First-principles data

An O atom (bonded to 2 In and 1 Ga; 2.92 Å from the defect) at interstitial H (charge +1; as a hydroxyl; nearest metals In at 2.5 Å, In at 2.5 Å, Zn at 2.6 Å, In at 2.7 Å and In at 2.7 Å) in low-density amorphous InGaZnO4 (4.75 g/cm³) was studied in r²SCAN (remark: such values missed their lab check; a learned potential made the glass), where its quadrupole coupling C_Q of ¹⁷O equals 4.15 MHz and its field-gradient asymmetry η equals 0.29.